Computed values

DFT-r2SCAN run on TaNbCo8Al2 (space group P3m1), neutral aluminum vacancy (V_Al) (next to 3 Al, 12 Co and 1 Ta), 36-atom simulation cell finished: DOS within ~0.4 eV of EF = 0.952 states/eV per atom, spin polarization P close to the Fermi level = -36.04 %, total spin moment ms of the cell = 38.02 μB, largest local spin magnetic moment μ_spin = 1.845 μB
SCAN+rVV10 run on LaTaO4 (space group Cmc21), Te substituting for Ta, 25% Te finished: total spin moment ms of the cell = 1 μB, largest local spin magnetic moment μ_spin = 0.218 μB
DFT-r2SCAN run on InGaAl2P2Sb2 (space group Cm), (010) surface, 6.2 Å film finished: computed band gap = 0.79 eV
DFT-HSE06 run on CaIrPtSi2 (space group P4/nmm), (100) face, 6.1 Å thin film finished: computed band gap = 0.00 eV
MACE-MPA-0 (machine-learned potential) run on TiCrIr6 (space group P-6m2), substitutional iron on the iridium site (Fe_Ir) (site 2 of 2), 1 of 18 replaced finished: substitution energy = 0.40 eV
DFT-r2SCAN run on TiIrAl2 (space group I-4m2), (100) face, 9.7 Å thin film finished: average nearest-neighbor distance = 2.619 Å, vertical distance between the film's topmost and bottommost nuclei = 8.022 Å, shortest nearest-neighbor distance = 2.562 Å
rev-vdW-DF2 run on Mg2Al2Se5 (space group P-3m1), substitutional indium on the aluminum site (In_Al), 1 of 8 replaced finished: substitution energy = 0.96 eV
vdW-DF-C09 run on RhPd2In4 (space group I4/mmm) finished: DOS within ~0.4 eV of EF = 0.492 states/eV per atom
DFT-PBEsol run on CdZn3SeTe3 (space group R3m), substitutional indium on the cadmium site (In_Cd), 1 of 4 replaced finished: substitution energy = 0.97 eV
DFT-PBEsol run on Hf5TiN6 (space group P-6m2), neutral Ti-on-Hf antisite (site 1 of 3), 48-atom cell, from the pure elements finished: formation enthalpy = 0.25 eV
DFT-HSE06 run on Nb2Fe (space group I4/mcm) finished: DOS within ~0.2 eV of EF = 0.589 states/eV per atom
DFT-PBEsol run on CaAl2Se4 (space group Cccm), neutral aluminum-on-selenium antisite (Al_Se) (site 2 of 2), 28-atom simulation cell finished: total spin moment ms of the cell = 1 μB, largest local spin magnetic moment μ_spin = 0.203 μB